Within SevenNet-0 (machine-learned potential), In4GaPSb4 [Imm2] is found to have a polycrystalline shear modulus in the Voigt-Reuss-Hill approximation of 13.02 GPa, an E_Hill of 35.19 GPa, an isotropic Poisson ratio (VRH) of 0.351, an estimated Vickers hardness (empirical correlation) of 1.966 GPa, a polycrystalline P-wave velocity of 3.285 km/s and a polycrystalline shear wave velocity of 1.573 km/s.
HfZr2PdNi3P4 [Pm, monoclinic] was studied in SevenNet-l3i5 (machine-learned potential), where its polycrystalline shear modulus in the Voigt-Reuss-Hill approximation equals 57.89 GPa, its E_Hill equals 152.8 GPa, its isotropic Poisson ratio (VRH) equals 0.320, its polycrystalline P-wave velocity equals 5.375 km/s, its polycrystalline shear wave velocity equals 2.764 km/s and its ΘD (elastic) equals 371.3 K.
C4H4I2HgN2 [C2/c, monoclinic] was studied in rVV10, where its polycrystalline shear modulus in the Voigt-Reuss-Hill approximation equals 3.78 GPa, its E_Hill equals 10.29 GPa, its isotropic Poisson ratio (VRH) equals 0.361, its polycrystalline P-wave velocity equals 2.066 km/s and its polycrystalline shear wave velocity equals 0.962 km/s.
ordered Ba0.25Sr0.75S [P4/mmm, tetragonal] was studied in SevenNet-l3i5 (machine-learned potential), where its polycrystalline shear modulus in the Voigt-Reuss-Hill approximation equals 23.98 GPa, its E_Hill equals 61.18 GPa, its second-order elastic constant C11 equals 75.34 GPa, its second-order elastic constant C12 equals 38.57 GPa, its second-order elastic constant C13 equals 21.95 GPa and its second-order elastic constant C33 equals 92.93 GPa.
Au2Sn [Fm-3m] was studied in PET-OMat-S (machine-learned potential), where its polycrystalline shear modulus in the Voigt-Reuss-Hill approximation equals 7.20 GPa, its E_Hill equals 20.88 GPa, its second-order elastic constant C11 equals 77.62 GPa, its second-order elastic constant C12 equals 63.98 GPa, its second-order elastic constant C44 equals 7.47 GPa and its isotropic Poisson ratio (VRH) equals 0.449.
PdHg6 [R-3m, rhombohedral] was studied in PET-OMat-S (machine-learned potential), where its polycrystalline shear modulus in the Voigt-Reuss-Hill approximation equals 1.91 GPa, its E_Hill equals 5.42 GPa, its second-order elastic constant C11 equals 11.71 GPa, its second-order elastic constant C12 equals 8.40 GPa, its second-order elastic constant C13 equals 8.65 GPa and its second-order elastic constant C33 equals 30.31 GPa.
Within PET-OMat-S (machine-learned potential), CoInNi4 [Pm, monoclinic] is found to have a polycrystalline shear modulus in the Voigt-Reuss-Hill approximation of 55.33 GPa, an E_Hill of 148.7 GPa, an isotropic Poisson ratio (VRH) of 0.344, a polycrystalline P-wave velocity of 5.058 km/s, a polycrystalline shear wave velocity of 2.465 km/s and a ΘD (elastic) of 356.1 K.
NbCr3C2N2 [C2/m, monoclinic] was studied in PET-OMat-S (machine-learned potential), where its polycrystalline shear modulus in the Voigt-Reuss-Hill approximation equals 168.2 GPa, its E_Hill equals 416.5 GPa, its isotropic Poisson ratio (VRH) equals 0.238, its polycrystalline P-wave velocity equals 8.479 km/s, its polycrystalline shear wave velocity equals 4.968 km/s and its ΘD (elastic) equals 783.5 K.
Within PET-OMat-S (machine-learned potential), TaCo6Ti5 [Cmmm, orthorhombic] is found to have a polycrystalline shear modulus in the Voigt-Reuss-Hill approximation of 60.27 GPa, an E_Hill of 160.7 GPa, an isotropic Poisson ratio (VRH) of 0.333, a polycrystalline P-wave velocity of 5.518 km/s, a polycrystalline shear wave velocity of 2.759 km/s and a ΘD (elastic) of 386.8 K.
Sn2TeSe6 [P-31m, trigonal] was studied in rev-vdW-DF2, where its polycrystalline shear modulus in the Voigt-Reuss-Hill approximation equals 15.11 GPa, its E_Hill equals 38.68 GPa, its second-order elastic constant C11 equals 81.35 GPa, its second-order elastic constant C12 equals 30.84 GPa, its second-order elastic constant C13 equals 15.48 GPa and its second-order elastic constant C33 equals 26.08 GPa.
Within DFT (PBEsol), BaSiO3 [R-3m] is found to have a polycrystalline shear modulus in the Voigt-Reuss-Hill approximation of 92.92 GPa, an E_Hill of 230.2 GPa, a second-order elastic constant C11 of 271.8 GPa, a second-order elastic constant C12 of 97.03 GPa and a second-order elastic constant C13 of 45.47 GPa.
Within DFT (PBEsol), MnNiSe2O8 [P-3m1, trigonal] (remark: not the ground state) is found to have a polycrystalline shear modulus in the Voigt-Reuss-Hill approximation of 29.72 GPa, an E_Hill of 80.80 GPa, a second-order elastic constant C11 of 181.5 GPa, a second-order elastic constant C12 of 91.36 GPa, a second-order elastic constant C13 of 66.65 GPa and a second-order elastic constant C33 of 101.8 GPa.
Within SevenNet-l3i5 (machine-learned potential), LaAuCu2 [Amm2, orthorhombic] is found to have a polycrystalline shear modulus in the Voigt-Reuss-Hill approximation of 20.91 GPa, an E_Hill of 57.96 GPa, an isotropic Poisson ratio (VRH) of 0.386, a polycrystalline P-wave velocity of 3.367 km/s, a polycrystalline shear wave velocity of 1.453 km/s and a ΘD (elastic) of 181.9 K.
Within PET-MAD-S 1.6 (machine-learned potential), Hg4Mg2SeTe5 [Cm, monoclinic] is found to have a polycrystalline shear modulus in the Voigt-Reuss-Hill approximation of 12.44 GPa, an E_Hill of 33.77 GPa, an isotropic Poisson ratio (VRH) of 0.358, a polycrystalline P-wave velocity of 2.955 km/s, a polycrystalline shear wave velocity of 1.391 km/s and a ΘD (elastic) of 144.2 K.
Ba4Al6O12Se [I-43m, cubic] was studied in DFT (PBEsol), where its polycrystalline shear modulus in the Voigt-Reuss-Hill approximation equals 37.86 GPa, its E_Hill equals 98.93 GPa, its second-order elastic constant C11 equals 121.8 GPa, its second-order elastic constant C12 equals 66.80 GPa and its second-order elastic constant C44 equals 46.92 GPa.
Within PET-OMat-S (machine-learned potential), PbMg2Se3 [P21/m, monoclinic] is found to have a polycrystalline shear modulus in the Voigt-Reuss-Hill approximation of 29.41 GPa, an E_Hill of 74.62 GPa, an isotropic Poisson ratio (VRH) of 0.269, a polycrystalline P-wave velocity of 4.039 km/s, a polycrystalline shear wave velocity of 2.271 km/s and a ΘD (elastic) of 261.1 K.